First-principles data

LAK on r2SCAN geometries run on a-InGaZnO4, O atom (neighbours Ga at 1.82 Å (which has 4 O), Ga at 1.84 Å (4 O), Ga at 2.01 Å (5 O); 2.35 Å from the defect) at interstitial H (charge -1; as H on metal; nearest metals In at 1.7 Å, Ga at 1.9 Å, Ga at 2.9 Å, In at 3.4 Å and In at 3.5 Å) (remark: such values missed their lab check; a learned potential made the glass; usually not the lowest form at this charge) finished: quadrupole coupling C_Q of ¹⁷O = 4.68 MHz, field-gradient asymmetry η = 0.66